DFT results

Cu<sub>4</sub>Ni<sub>3</sub> [I4/mmm, #139], neutral Ni vacancy (next to 4 Cu and 8 Ni), 35-atom cell, Cu-rich; r2SCAN+rVV10 (remark: doubtful: it includes the strain energy of another functional's geometry); defect formation energy 1.69 eV
Ga2SSeTe (010) surface [Cm], 3.9 Å thin film; HSE06 hybrid DFT; calculated smallest direct gap 3.012 eV
CuIn [P6/mmm], (10-10) surface, 6.1 Å film; WC; work function 3.93 eV
Ga<sub>2</sub>SSi [I-42d, #122]; MACE-MPA-0 (machine-learned potential); volume 21.9 Å³/atom
SnY2C (11-20) surface [P63/mmc], 7.2 Å thin film; DFT (PBEsol); work function 2.40 eV
Fe<sub>2</sub>LaSi [R3m, #160]; DFT-LDA; calculated band gap 0.00 eV
Pd<sub>2</sub>Te<sub>3</sub> [R-3, #148]; HSE06 hybrid DFT; calculated band gap 0.00 eV
(11-20) CHfNbS surface [P-6m2, #187], 6.6 Å film; DFT (PBEsol); surface energy 2.41 J/m2
Au<sub>6</sub>BaSr<sub>2</sub> [P6/mmm, #191]; DFT (PBEsol) (remark: without LO-TO splitting); top optical phonon 137 cm-1
As<sub>2</sub>CaO<sub>8</sub>Zr [C2/m, #12]; r2SCAN meta-GGA; energy of formation -2.38 eV/atom
(100) Rh<sub>3</sub>W surface [Pmmn, #59], 4.3 Å film; DFT (PBEsol); surface energy 2.72 J/m2
(11-20) BeCd<sub>3</sub>S<sub>2</sub>Te<sub>2</sub> surface [R3m, #160], 10.5 Å film; HSE12; ionization energy 6.06 eV
In4AlN5 [Cm], neutral In vacancy (site 2 of 4), 30-atom cell; r2SCAN meta-GGA; mean outward shift of the defect site's first shell of neighbours 0.181 Å; largest shift of a host atom 0.246 Å
Al<sub>5</sub>NbTi<sub>2</sub> [I4/mmm, #139]; HISS; density of states within about 0.2 eV of the Fermi level 0.375 states/eV per atom
(010) GeO<sub>8</sub>Ti<sub>2</sub>Zr surface [Cmm2, #35], 9.9 Å film; r2SCAN meta-GGA; calculated smallest direct gap 1.485 eV
hafnium molybdate (HfMo<sub>2</sub>O<sub>8</sub>) [P-3m1, #164]; MS0; hole mass (harmonic mean over directions) 2.643 m_e
2H-vanadium disulfide; r2SCAN+rVV10; density of states within about 0.2 eV of the Fermi level 0.175 states/eV per atom; spin polarisation near the Fermi level -47.73 %; largest spin moment on one atom 0.990 μB
Ta2RuPt [C2/m], (001) surface, 9.7 Å film; DFT (PBEsol); density of states within about 0.2 eV of the Fermi level 0.785 states/eV per atom
CrNi<sub>2</sub> [I4/mmm, #139], neutral Ni-on-Cr antisite, 27-atom cell, Ni-rich; HSE06 hybrid DFT (remark: doubtful: it includes the strain energy of another functional's geometry); defect formation energy 0.89 eV
InMgN<sub>2</sub>Ti<sub>4</sub> [P-6m2, #187]; SevenNet-0 (machine-learned potential); elastic constant C44 39.21 GPa; Poisson's ratio (Hill average) 0.307; longitudinal speed of sound in a polycrystal 5.696 km/s; transverse speed of sound in a polycrystal 3.004 km/s; elastic Debye temperature 407.9 K
Ge<sub>2</sub>Ni<sub>3</sub>Pt [P4mm, #99]; DFT (PBEsol); energy of formation -0.36 eV/atom
BrCl<sub>2</sub>MnRb [I4/mcm, #140], neutral Br-on-Mn antisite, 40-atom cell, from the pure elements; DFT-LDA (remark: doubtful: it includes the strain energy of another functional's geometry); defect formation energy 2.24 eV
(11-20) HgS<sub>3</sub>Zn<sub>2</sub> surface [P3m1, #156], 3.9 Å film; DFT-LDA; calculated band gap 2.48 eV
C<sub>3</sub>Ti<sub>2</sub>V<sub>2</sub> [C2/m, #12]; PBEsol+DMFT; largest lasting moment of a d shell in the paramagnet 0.137 μB; largest instantaneous moment of a d shell 1.740 μB; mass enhancement of the quasiparticles 1.162